Simulation summary

DFT (r2SCAN) predicts that O₄Sr₂Ta [#139] (-1.5% uniaxial deformation along [100]) has a lattice constant c of 12.71 Å, a density of 6.872 g/cm³, a mean distance to the nearest neighbour of 2.138 Å, a shortest distance from O to its first shell of neighbours of 1.982 Å, a longest distance from O to its first shell of neighbours of 2.058 Å and a mean transverse strain of 0.310 %.